DFT results

- Na3Fe5O9 in C2/c: r2SCAN+U density 3.81 g/cm³, energy above competing phases 10 meV/atom
- Cd7P2O4S6F4 in P-4, no. 81, (001)-oriented surface: band alignment in G0W0 (on r2SCAN's bands) ionisation energy by G0W0 at the most stable face 8.55 eV, electron affinity by G0W0 5.77 eV
- Fe6Ge2P in P-62m: DFT-r2SCAN density 7.88 g/cm³, energy above competing phases 48 meV/atom, cohesive energy 4.46 eV/atom, states at Fermi level 0.50 per eV per atom
- CsKPbTiO4 in R3, no. 146: DD-r2SCANH with spin-orbit coupling excess of the least direct gap over the band gap by DD-r2SCANH 0.04 eV